Calculated properties

According to HSE06 hybrid DFT, a neutral missing Ta atom (V<sub>Ta</sub>) in Ca<sub>2</sub>LaTaN<sub>4</sub> [No. 31] (supercell of 32 atoms) has a calculated max. energy gap near E<sub>F</sub> of 1.236 eV, a calculated energy of the lowest unoccupied state relative to the highest occupied state of 1.236 eV, a net spin magnetic moment per cell of 5 μB and a largest atomic spin magnetic moment of 0.874 μB.